crystal  space group  system  functional  electron affinity [eV]
Pb3S2Se(110)  I4/mmm  film thickness 9.0 Å  DFT-LDA  3.92
ordered ZnS0.4Se0.6(100)  I-4m2  film thickness 6.0 Å  GGA-PBE  3.76
ordered Sc0.5Al0.5N(100)  C2/m  film thickness 6.6 Å  GGA-PBE  2.73
In2CTe(11-20)  R3m  film thickness 7.9 Å  GGA-PBEsol  4.19